Q: What does r²SCAN give for an O atom (bonded to 1 In and 2 Ga; 2.85 Å from the defect) at an O vacancy (charge 0; the missing O was bonded to 2 In and 1 Ga; nearest metals Ga at 1.6 Å, In at 1.8 Å, In at 2.4 Å, Ga at 3.4 Å and In at 3.6 Å) in amorphous InGaZnO4 with a low mass density of 4.75 g cm⁻³ (remark: not checked against measurements; a learned potential made the glass; with the core hole its sign may differ)?
A: The initial-state O 1s binding-energy shift (relative to its element's mean in the defect-free film) is -0.09 eV and the initial-state O 1s binding-energy shift (relative to the same atom without the defect) is -0.04 eV.